DFT results

formula  system  theory  remark  Gibbs energy barrier at 25 °C (largest rise from the reactants or any minimum reached first, even off the path) [kJ/mol]  log10 of the Eyring rate per bond in s⁻¹ (25 °C, 1 mol/L of preassociated etchant)
H₂SO₄-induced splitting of the Si–N bond in a water-solvated silicon nitride cluster (SiF₃-NHSiH₃)  reactants plus 3 explicit H2O, preformed etchant complex conc. 1 M, associative mechanism  r²SCAN-D4/SMD//B3LYP-D4  this method missed its lab check; rough, as its top isn't a saddle; ωB97M-V's Si-N barriers are far below those from measured etch rates  41.0  5.6